Calculated properties

Compound & Case & Theory & Remark & Result \\
\hline
fluorine-passivated α-Al2O3(0001) with 10.2 fluorine atoms per nm² & ligand transfer F* + AlCl2(CH3) → Cl* + AlFCl(CH3), which hands Cl to a top Al atom (originally bonded to 2 O and 2 F), periodic surface cell, 1.37 nm² in area & RPBE//r²SCAN+rVV10 & not checked against measurements; the starting site has a lower form & energy of the most strongly bound state found relative to the separated reactants -0.74 eV; ΔE_rxn from the most strongly bound state found to the separated products 0.77 eV \\
fluorinated monoclinic HfO2(-111), with 18.3 F per nm² & ligand transfer F* + NbCl5 → Cl* + NbFCl4, which hands Cl to a top Hf atom (originally bonded to 5 F and 3 O), 1.31 nm² cell & HSE06-D3(BJ)//r²SCAN+rVV10 & not checked against measurements; the starting site has a lower form; the surface is metastable, as it has a lower form & energy of the most strongly bound state found relative to the separated reactants -1.37 eV \\
amorphous AlOF & ligand transfer F* + Al(C2H5)3 → C2H5* + AlF(C2H5)2, which hands C2H5 to a top Al atom (originally bonded to 4 F and 2 O), periodic surface cell, 1.39 nm² in area & r²SCAN+rVV10 & not checked against measurements; one site of one small amorphous model; the starting site has a lower form & energy of the most strongly bound state found relative to the separated reactants -2.27 eV; ΔE_rxn from the most strongly bound state found to the separated products 2.06 eV \\
amorphous HfOF2 & ligand transfer F* + Al(CH3)3 → CH3* + AlF(CH3)2, which hands CH3 to a top Hf atom (originally bonded to 6 F), periodic surface cell, 1.39 nm² in area & rev-vdW-DF2//r²SCAN+rVV10 & not checked against measurements; one site of one small amorphous model & energy of the most strongly bound state found relative to the separated reactants -1.72 eV; ΔE_rxn from the most strongly bound state found to the separated products 1.96 eV \\